With HSE06-D3(BJ)//r²SCAN+rVV10, we obtain for the reaction Ru(tmm)(CO)3 → Ru(tmm)(CO)2* + CO (Ru(tmm)(CO)3 = tricarbonyl(trimethylenemethane)ruthenium) on hexagonal La2O3(0001) surface with a hydroxyl density of 10.0 OH/nm² (1.20 nm² supercell) (remark: r2SCAN+rVV10 missed its lab check on barriers; a lower path may exist; includes a rearrangement of the surface; other bonds change too; the slab has a lower form; the surface has many forms, and lower ones may exist) an E_TS − E_IS, with the adsorbed state as initial state (IS) of 1.58 eV. With optB88-vdW//r²SCAN+rVV10, we obtain for the reaction Mo(NtBu)2(NMe2)* + H2 → MoH(NtBu)2* + HNMe2 on wurtzite CoO(0001) with 5.7 bridging OH per nm² (a model of cobalt's native oxide), carrying the product of O-H* + Mo(NtBu)2(NMe2)2 → O-Mo(NtBu)2(NMe2)* + HNMe2 (1.40 nm² cell) (remark: not checked against measurements; the reference surface relaxed to a lower form; this method nearly closes the oxide's gap) an E_TS − E_IS, with the adsorbed state as initial state (IS) of 1.32 eV, a transition-state level, with the zero of energy at the separated reactants of 1.22 eV, a reaction energy from the separated reactants to the adsorbed products of -0.20 eV, a ΔE, separated reactants → separated products of 1.08 eV and a product desorption energy of 1.28 eV.